DFT results

[r2SCAN] La3Ni2O6 (space group I4/mmm), S substituting for O (4-fold site), 1 in 18: DOS near E_F (about ±0.4 eV) = 0.152 states/eV per atom, spin polarization near the Fermi level = -41.51 %, net spin magnetic moment per cell = 6.364 μB, largest local spin magnetic moment μ_spin = 1.252 μB
[r2SCAN] AuPd5As (space group P4/mmm, No. 123), v(Au)^{0}, 28-atom cell: DOS near E_F (about ±0.4 eV) = 0.566 states/eV per atom